Task: estimate the r²SCAN result for Pb2SbAsO4I2 (Amm2) (remark: doubtful: the cell and its end members may not have kept one structure).
Answer: energy of mixing from PbSbO2I and PbAsO2I in the Cmcm structure 6.163 meV/atom